DFT results

Ba4Cu [Pm-3m], on the lattice of Ba4Pt by DFT-r2SCAN (remark: doubtful) -> electron-phonon coupling constant λ 0.245, electrons' mean free path at 300 K 5.599 nm
V5In [Cmmm, no. 65] by DFT-PBEsol -> electron-phonon coupling constant λ 0.446, electrons' mean free path at 300 K 3.201 nm
Mg2NiAg [Fm-3m] by DFT-r2SCAN -> electron-phonon coupling constant λ 0.222, electrons' mean free path at 300 K 18.58 nm
full-Heusler HfNi2Sn [Fm-3m, no. 225] by DFT-r2SCAN -> electron-phonon coupling constant λ 0.526, electrons' mean free path at 300 K 4.090 nm